DFT results

| Crystal | Case | Functional | Remark | Ionization potential [eV] |
|---|---|---|---|---|
| TiSnS2Se2 | two-dimensional structure | DFT-PBE | doubtful | 5.84 |
| CdPbO2 | two-dimensional structure, biaxial strain ε_∥ = +2% | MS2 | doubtful | 3.96 |
| WSe2 | two-dimensional structure | DFT-PBE | - | 5.09 |
| ZrS2 | two-dimensional structure | MS2 | - | 6.77 |
| Sb4S3SeTe2 | two-dimensional structure, +1.2% in-plane uniaxial strain perpendicular to the shortest lattice vector | PBE+D3(BJ) | doubtful | 5.09 |
| SnGeBi4Te8 | two-dimensional structure | DFT-PBEsol | - | 5.05 |
| TiBr3 | two-dimensional structure | r2SCAN+rVV10 | - | 5.54 |
| HfZrSe4 | sheet, -1.2% uniaxial strain in its plane, at right angles to a shortest lattice vector | DFT-PBEsol | - | 5.39 |